According to PET-OMat-S (machine-learned potential), orthorhombic MgSiN2(010) surface (slab thickness = 9.7 Å) has a surface energy of 1.95 J/m².

At the EAM (force field) level, B2 W0.5Mo0.5(110) surface (slab thickness = 8.9 Å) shows a surface energy of 2.39 J/m².

At the DFT (PBE) level, wurtzite GaAs(10-10) surface (slab thickness = 6.9 Å) (remark: doubtful: it includes the strain energy of another functional's geometry) shows a surface energy of 0.46 J/m². Experimentally, GaAs (F-43m) has a surface energy of 0.76 J/m² (single crystal, (110) face, double cantilever beam).

At the PET-MAD-S 1.6 (machine-learned potential) level, the (110) surface of L10 PdAu [P4/mmm] (10.0 Å film) shows a surface energy of 1.36 J/m².

At the PET-MAD-S 1.6 (machine-learned potential) level, TaPO5(100) surface [P4/nmm, tetragonal] (slab thickness = 6.5 Å) shows a surface energy of 1.29 J/m².

According to MACE-MPA-0 (machine-learned potential), InN(110) surface [F-43m, cubic] (slab thickness = 8.8 Å) has a surface energy of 1.29 J/m².

According to DFT (PBEsol), Ag3Pt(111) surface [Pm-3m, cubic] (slab thickness = 6.9 Å) has a surface energy of 1.19 J/m².

According to EAM (force field), MgAl2(010) surface [Cmmm, orthorhombic] (slab thickness = 18.9 Å) has a surface energy of 0.72 J/m².

At the vdW-DF-cx level, InGaS3(10-10) surface [R32, rhombohedral] (slab thickness = 5.5 Å) (remark: doubtful: it includes the strain energy of another functional's geometry) shows a surface energy of 0.38 J/m².

According to WC, α-quartz GeO2(0001) surface [P3221, trigonal] (slab thickness = 5.7 Å) (remark: doubtful: it includes the strain energy of another functional's geometry) has a surface energy of 1.75 J/m².

At the DFT (PBEsol) level, ordered InAs0.5P0.5(11-20) surface [P3m1, trigonal] (slab thickness = 6.3 Å) shows a surface energy of 0.59 J/m².

According to DFT (PBE), Sc2Pb(10-10) surface [P63/mmc, hexagonal] (slab thickness = 17.8 Å) has a surface energy of 0.99 J/m².

According to DFT (LDA), α-cristobalite SiO2(110) surface [P41212, tetragonal] (slab thickness = 10.5 Å) has a surface energy of 3.09 J/m². In experiments on SiO2 (phase not stated), the mean surface energy is 0.287 J/m².

According to DFT (PBE), ordered Sc0.5In0.5N(100) surface [C2/m, monoclinic] (slab thickness = 20.6 Å) (remark: doubtful: it includes the strain energy of another functional's geometry) has a surface energy of 0.79 J/m².

According to MS2, TiNiGe(100) surface [Pnma, orthorhombic] (slab thickness = 12.4 Å) has a surface energy of 2.61 J/m².

According to DFT (PBEsol), MnNbAs2(10-10) surface [P-3m1, trigonal] (slab thickness = 9.3 Å) (remark: doubtful: it includes the strain energy of another functional's geometry) has a surface energy of 1.35 J/m².

At the PET-OMat-S (machine-learned potential) level, the (100) surface of CrB-type CaSi [Cmcm] (11.2 Å film) shows a surface energy of 0.90 J/m².

According to PET-MAD-S 1.6 (machine-learned potential), ordered Zr0.5Ti0.5O2(001) surface [C2/m, monoclinic] (slab thickness = 6.5 Å) has a surface energy of 1.27 J/m².

According to DFT (PBEsol), IrCo2Al(010) surface [Immm, orthorhombic] (slab thickness = 4.1 Å) has a surface energy of 2.18 J/m².

According to DFT (PBE), HfWO4(100) surface [P21, monoclinic] (slab thickness = 9.9 Å) has a surface energy of 1.06 J/m².

At the DFT (PBEsol) level, the (110) surface of PbSn4Se5 [I4/mmm] (6.0 Å film) (remark: doubtful) shows a surface energy of 0.15 J/m².

According to DFT (PBE), the (10-10) surface of δ′-NbN [P63/mmc] (10.2 Å film) (remark: doubtful: it includes the strain energy of another functional's geometry) has a surface energy of 2.34 J/m².

At the rigid-ion Morse (force field) level, ZrO2(100) surface [P42/nmc, tetragonal] (slab thickness = 12.7 Å) (remark: doubtful) shows a surface energy of 2.46 J/m². In experiments on ZrO2 (tetragonal, P42/nmc), the mean surface energy is 0.9 J/m² (nanostructure, surface enthalpy, nanocrystalline samples, area from XRD crystallite size, oxide melt solution calorimetry).

At the DFT (PBEsol) level, the (110) surface of Mn2NiZn [P4/mmm] (8.2 Å film) shows a surface energy of 1.84 J/m².